First-principles data

With DFT-r2SCAN, we obtain for CuZrO3 (P21) a ρ of 6.01 g/cm³, a decomposition energy (negative if stable) of 66 meV atom⁻¹ and a cohesive energy E_c of 6.11 eV per atom. With DFT-r2SCAN, we obtain for Mn2GaSi (P4/mmm, #123) an E_form of -0.2 eV per atom.